Computed values

| Formula | Symmetry | Case | Method | Maximum n-type power factor (direction-averaged, from a model fitted to full matrix elements) [μW/(cm K²)] |
|---|---|---|---|---|
| In2TeS2 | I41md | carriers: electrons | a model fitted to full electron-phonon transport (PBEsol, on bands fitted to HSE06's, with spin-orbit coupling) | 4.2 |